Simulation summary

SnWS3Se (R3m) by HISS → calculated electronic band gap 0.5 eV
ErPdAs2 (P4/nmm), on the lattice of UPdAs2 by HSE06 → calculated electronic band gap 0.0 eV
Ni6IrCo (P4/mmm) by WC → calculated electronic band gap 0.0 eV
TiSeS4 (P2/m), -3.6% (100) biaxial strain, out-of-plane dimension fixed by r2SCAN0 → calculated electronic band gap 1.7 eV
RuFeCoGa (P-42m) by HSE06 → calculated electronic band gap 0.0 eV
YFeSi (Pnma) by WC → calculated electronic band gap 0.0 eV
HfMnRhGe (F-43m) by HSE06 → calculated electronic band gap 0.9 eV
TaRhAu (I4mm) by HSE06 → calculated electronic band gap 0.0 eV